Calculated properties

Q: What does DFT (PBEsol) give for tetragonal KAlTe₂ (space group I4/mcm, #140)?
A: The atomic volume is 31 Å3/atom.

Task: estimate the r2SCAN meta-GGA result for trigonal Ge₂Sn₄Se₅Te (space group P3m1, #156).
Answer: atomic volume 27 Å3/atom

Task: estimate the r2SCAN meta-GGA result for MgZrPd2 (space group Cmmm).
Answer: atomic volume 17 Å3/atom

Q: What does r2SCAN meta-GGA give for PtLi8 (space group I4/mmm) (-1.2% biaxial strain in the (001) plane) (remark: doubtful)?
A: The atomic volume is 17 Å3/atom.